DFT results

MgCd4Te5 (100) surface in Imm2, #44, 9.3 Å thin film / DFT-PBE / ionization energy 5.42 eV
calcium fluoride (111) surface in Fm-3m, #225, 18.8 Å thin film / DFT-PBE / ionization energy 8.00 eV; vs experimental value: CaF2 (Fm-3m): ionisation energy 11.96 eV (printed as work function, Fermi energy plus half the gap)
BiSbSe3 in R3m, #160, two-dimensional (2D) nanosheet, thickness 1 layer / DFT (LDA) (remark: doubtful) / ionization energy 5.78 eV
Sc2GaAlN4 (110) surface in P4/mmm, #123, 8.7 Å thin film / DFT-PBEsol / ionization energy 3.80 eV
ScGaN2 (11-20) surface in R-3m, #166, 4.7 Å thin film / DFT-PBEsol / ionization energy 3.87 eV
Sc2AlIn3N6 (010) surface in C2/m, #12, 14.3 Å thin film / DFT-r2SCAN / ionization energy 4.03 eV
Na3PS4 in I-43m, (001) surface, 17.3 Å film / PBE+D3(BJ) / ionization energy 5.73 eV
Sn2Sb2SeTe4 (010) surface in Cm, #8, 12.2 Å thin film / DFT-HSE06 / ionization energy 4.48 eV
WSTe in P-3m1, #164, two-dimensional (2D) nanosheet, thickness 1 layer / rev-vdW-DF2 (remark: doubtful) / ionization energy 4.54 eV
PVO4 in I-4, (100) surface, 10.5 Å film / DFT-PBE / ionization energy 6.61 eV
SnSi3 (11-20) surface in P3m1, #156, slab thickness 4.0 Å, H-passivated / DFT-r2SCAN / ionization energy 5.66 eV
HfZrO4 in Pmmn, (010) surface, 3.6 Å film / DFT-PBE / ionization energy 6.21 eV